HSEsol gives the (Be$_{\mathrm{Si}}$ + Be$_{\mathrm{Si}}$) complex in 4H-silicon carbide (space group P6$_{3}$mc) (lowest-energy configuration for each charge state) (remark: not checked against measurements) a lowest principal value of the elastic dipole (positive if it expands the crystal) (charge -1, Fermi level at the valence band top) of -6.1 eV, a middle principal value of the elastic dipole (positive if it expands the crystal) (charge -1, Fermi level at the valence band top) of -2.0 eV and a highest principal value of the elastic dipole (positive if it expands the crystal) (charge -1, Fermi level at the valence band top) of 5.9 eV. HSE gives Be on Al's site next to C on N's site in wurtzite AlN (space group P63mc) (in its lowest form at each charge) (remark: not checked against measurements) a lowest principal value of the elastic dipole (positive if it expands the crystal) (charge -1, Fermi level at the valence band top) of -6.1 eV, a middle principal value of the elastic dipole (positive if it expands the crystal) (charge -1, Fermi level at the valence band top) of 4.9 eV and a highest principal value of the elastic dipole (positive if it expands the crystal) (charge -1, Fermi level at the valence band top) of 4.9 eV. HSE gives Ga on Si's site next to interstitial K in α-quartz SiO2 (space group P3221) (in its lowest form at each charge) (remark: depends on the cell's size; not checked against measurements) a lowest principal value of the elastic dipole (positive if it expands the crystal) (charge 0) of 6.1 eV, a middle principal value of the elastic dipole (positive if it expands the crystal) (charge 0) of 7.0 eV and a highest principal value of the elastic dipole (positive if it expands the crystal) (charge 0) of 14.2 eV. DD-r2SCAN gives Mg$_{\mathrm{Ge}}$ in alpha-quartz germanium dioxide (lowest-energy configuration for each charge state) (remark: the supercell may bias an open shell's anisotropy; not checked against measurements) a lowest principal value of the elastic dipole (positive if it expands the crystal) (charge -1, Fermi level at the valence band top) of 0.2 eV, a middle principal value of the elastic dipole (positive if it expands the crystal) (charge -1, Fermi level at the valence band top) of 0.4 eV and a highest principal value of the elastic dipole (positive if it expands the crystal) (charge -1, Fermi level at the valence band top) of 5.2 eV. r²SCAN gives the (Ga$_{\mathrm{Si}}$ + Va$_{\mathrm{Si}}$) complex in Si (silicon) (lowest-energy configuration for each charge state) a lowest principal value of the elastic dipole (positive if it expands the crystal) (charge 0) of -10.4 eV, a middle principal value of the elastic dipole (positive if it expands the crystal) (charge 0) of -4.5 eV and a highest principal value of the elastic dipole (positive if it expands the crystal) (charge 0) of 2.0 eV. HSE gives interstitial Ti in cubic Y2O3 (space group Ia-3) (in the lowest form on its migration path) (remark: the supercell may bias an open shell's anisotropy; not checked against measurements) a lowest principal value of the elastic dipole (positive if it expands the crystal) (charge +2, Fermi level at the valence band top) of 6.8 eV, a middle principal value of the elastic dipole (positive if it expands the crystal) (charge +2, Fermi level at the valence band top) of 6.8 eV and a highest principal value of the elastic dipole (positive if it expands the crystal) (charge +2, Fermi level at the valence band top) of 11.9 eV. DD-r2SCAN predicts that the (Zr$_{\mathrm{In}}$ + Va$_{\mathrm{In}}$) complex in bixbyite indium oxide (space group Ia$\bar{3}$) (lowest-energy configuration for each charge state) (remark: not checked against measurements) has a lowest principal value of the elastic dipole (positive if it expands the crystal) (charge -2, Fermi level at the valence band top) of 4.2 eV, a middle principal value of the elastic dipole (positive if it expands the crystal) (charge -2, Fermi level at the valence band top) of 5.0 eV and a highest principal value of the elastic dipole (positive if it expands the crystal) (charge -2, Fermi level at the valence band top) of 10.8 eV. r²SCAN gives the (Ge$_{\mathrm{Ga}}$ + Zn$_{\mathrm{Ga}}$) complex in beta-gallium oxide (space group C2/m) (lowest-energy configuration for each charge state) (remark: the pair may not be bound; the supercell may bias an open shell's anisotropy; not checked against measurements) a lowest principal value of the elastic dipole (positive if it expands the crystal) (charge +2, Fermi level at the valence band top) of -0.2 eV, a middle principal value of the elastic dipole (positive if it expands the crystal) (charge +2, Fermi level at the valence band top) of 4.1 eV and a highest principal value of the elastic dipole (positive if it expands the crystal) (charge +2, Fermi level at the valence band top) of 4.5 eV. DD-r2SCAN predicts that the (Ga$_{\mathrm{As}}$ + Te$_{\mathrm{As}}$) complex in GaAs (gallium arsenide) (lowest-energy configuration for each charge state) has a lowest principal value of the elastic dipole (positive if it expands the crystal) (charge 0) of 3.8 eV, a middle principal value of the elastic dipole (positive if it expands the crystal) (charge 0) of 9.8 eV and a highest principal value of the elastic dipole (positive if it expands the crystal) (charge 0) of 10.3 eV. HSE predicts that the (Ca$_{\mathrm{Al}}$ + Cu$_{\mathrm{i}}$) complex in sapphire (alumina) (lowest-energy configuration for each charge state) (remark: not checked against measurements) has a lowest principal value of the elastic dipole (positive if it expands the crystal) (charge 0) of 32.2 eV, a middle principal value of the elastic dipole (positive if it expands the crystal) (charge 0) of 37.6 eV and a highest principal value of the elastic dipole (positive if it expands the crystal) (charge 0) of 37.6 eV. HSE predicts that the (N$_{\mathrm{O}}$ + N$_{\mathrm{O}}$) complex in cubic scandium oxide (space group Ia$\bar{3}$) (lowest-energy configuration for each charge state) (remark: the supercell may bias an open shell's anisotropy; not checked against measurements) has a lowest principal value of the elastic dipole (positive if it expands the crystal) (charge +3, Fermi level at the valence band top) of 8.1 eV, a middle principal value of the elastic dipole (positive if it expands the crystal) (charge +3, Fermi level at the valence band top) of 15.1 eV and a highest principal value of the elastic dipole (positive if it expands the crystal) (charge +3, Fermi level at the valence band top) of 17.9 eV. r²SCAN gives the (La$_{\mathrm{Hf}}$ + N$_{\mathrm{O}}$) complex in HfO$_{2}$ (hafnium oxide) (space group Pca2$_{1}$) (lowest-energy configuration for each charge state) (remark: not checked against measurements) a lowest principal value of the elastic dipole (positive if it expands the crystal) (charge +2, Fermi level at the valence band top) of 15.1 eV, a middle principal value of the elastic dipole (positive if it expands the crystal) (charge +2, Fermi level at the valence band top) of 21.6 eV and a highest principal value of the elastic dipole (positive if it expands the crystal) (charge +2, Fermi level at the valence band top) of 28.6 eV.